Calculated properties

formula	space group	functional	result
Ca2ZnRhO5	Cmc21	r2SCAN	EFG tensor eigenvalue V$_{zz}$ for Zn 6.25 ×10²¹ V/m²; Zn quadrupolar asymmetry parameter η$_Q$ 0.08; size of the Zn NMR quadrupolar coupling C$_Q$ 18.5 MHz; highest Zn NQR frequency 5.53 MHz; EFG tensor eigenvalue V$_{zz}$ for Rh 2.63 ×10²¹ V/m²; Rh quadrupolar asymmetry parameter η$_Q$ 0.31
niobium cobalt germanide Nb$_2$Co$_3$Ge	P6$_3$/mmc	r2SCAN	EFG tensor eigenvalue V$_{zz}$ for Nb -4.81 ×10²¹ V/m²; Nb quadrupolar asymmetry parameter η$_Q$ 0.00; size of the Nb NMR quadrupolar coupling C$_Q$ 37.2 MHz; highest Nb NQR frequency 6.20 MHz; EFG tensor eigenvalue V$_{zz}$ for Co -3.19 ×10²¹ V/m²; Co quadrupolar asymmetry parameter η$_Q$ 0.26